First-principles data

r2SCAN gives CsRbLiRhBr6 (P3m1) a low-frequency dielectric constant of 7.5. PBEsol gives SrZrAs2O8 (C2/m) a lowest optical phonon frequency at Γ (imaginary shown as negative) of -40.98 1/cm, a direction-averaged optical dielectric constant of 3.367 and a zero-frequency electronic refractive index (directional average) of 1.835.